Simulation summary

Zr4N5, (100)-oriented film, approximately 11 Å thick, with P on the outermost N sites by DFT-LDA => work function 4.38 eV
orthorhombic AgMg2Sr [#63] by mTASK => density of states within about 0.2 eV of the Fermi level 0.427 states/eV per atom
hexagonal AlNbZrC [#187], neutral C vacancy (VC), vs. pure elements, 32 atoms/cell by HSE06 hybrid DFT (remark: doubtful: it includes the strain energy of another functional's geometry) => defect formation energy 3.48 eV
hexagonal Cu2Ti [#191] by GGA-PBEsol => elastic constant C13 82.87 GPa, elastic constant C33 257.3 GPa, elastic constant C44 43.55 GPa, Poisson's ratio (Hill average) 0.314, longitudinal speed of sound in a polycrystal 5.633 km/s, transverse speed of sound in a polycrystal 2.931 km/s